DFT results

Task: estimate the ωB97X-D3(BJ) result for the gas-phase ligand exchange MoH2(EtCp)2 + AlCl3 → MoH(EtCp)2Cl + AlHCl2.
Answer: reaction entropy at 298 K and 1 bar 2.0 J/(mol K) and zero-point contribution to the reaction enthalpy -0.9 kJ/mol

Task: estimate the ωB97X-D3(BJ) result for the gas-phase ligand exchange Ta(CH3)3Cl2 + GeH4 → TaH(CH3)3Cl + GeH3Cl.
Answer: reaction entropy at 298 K and 1 bar 21.6 J/(mol K) and zero-point contribution to the reaction enthalpy 2.2 kJ/mol

Q: What does ωB97X-D3(BJ) give for the gas-phase formation of Mo(NH₂)₄ and HCl from Mo(NH₂)₃Cl and NH₃ by protonolysis?
A: The reaction entropy at 298 K and 1 bar is -33.7 J/(mol K) and the zero-point contribution to the reaction enthalpy is -4.9 kJ/mol.

Task: estimate the ωB97X-D3(BJ) result for the gas-phase protolysis NbHF4 + H2 → NbH2F3 + HF.
Answer: reaction entropy at 298 K and 1 bar 23.1 J/(mol K) and zero-point contribution to the reaction enthalpy 11.2 kJ/mol

Q: What does ωB97X-D3(BJ) give for the gas-phase ligand exchange Sn(N(CH3)2)4 + Al(CH3)3 → Sn(N(CH3)2)3(CH3) + Al(N(CH3)2)(CH3)2?
A: The reaction entropy at 298 K and 1 bar is 14.0 J/(mol K) and the zero-point contribution to the reaction enthalpy is 4.8 kJ/mol.

Q: What does ωB97X-D3(BJ) give for the gas-phase ligand exchange GeH3Cl + AlH3 → GeH4 + AlH2Cl?
A: The reaction entropy at 298 K and 1 bar is -0.8 J/(mol K) and the zero-point contribution to the reaction enthalpy is 3.0 kJ/mol.

Task: estimate the ωB97X-D3(BJ) result for the gas-phase ligand exchange AlF3 + Si(CH3)3(N(CH3)2) → Al(N(CH3)2)F2 + SiF(CH3)3.
Answer: reaction entropy at 298 K and 1 bar 1.9 J/(mol K) and zero-point contribution to the reaction enthalpy 0.5 kJ/mol

Q: What does ωB97X-D3(BJ) give for the protolytic cleavage of a ligand from RhCl₃ by CH₃CH(CH₃)OH yielding Rh(CH₃CH(CH₃)O)Cl₂ and HCl in the gas phase (remark: a ground state's spin is unsure)?
A: The reaction entropy at 298 K and 1 bar is -35.2 J/(mol K) and the zero-point contribution to the reaction enthalpy is -9.7 kJ/mol.

Q: What does ωB97X-D3(BJ) give for the gas-phase oxidative addition of HF to Ru(CO)₃ to form RuHF(CO)₃?
A: The reaction entropy at 298 K and 1 bar is -142.3 J/(mol K) and the zero-point contribution to the reaction enthalpy is 5.3 kJ/mol.

Task: estimate the ωB97X-D3(BJ) result for the addition reaction CrO₂Cl₂ + SiH₂Cl₂ → CrO(SiH₂ClO)Cl₃ in the gas phase.
Answer: reaction entropy at 298 K and 1 bar -162.9 J/(mol K) and zero-point contribution to the reaction enthalpy 3.0 kJ/mol

Task: estimate the ωB97X-D3(BJ) result for the gas-phase protolysis W(NH2)3Br2 + NH3 → W(NH2)4Br + HBr.
Answer: reaction entropy at 298 K and 1 bar 12.4 J/(mol K) and zero-point contribution to the reaction enthalpy -12.6 kJ/mol

Task: estimate the ωB97X-D3(BJ) result for the gas-phase oxidative addition of CH₃CH₂I to Mo(CH₂CHCHCH₂)₂ to form Mo(CH₂CHCHCH₂)₂(C₂H₅)I (remark: the path may end in a higher isomer of the product).
Answer: reaction entropy at 298 K and 1 bar -222.0 J/(mol K) and zero-point contribution to the reaction enthalpy 17.6 kJ/mol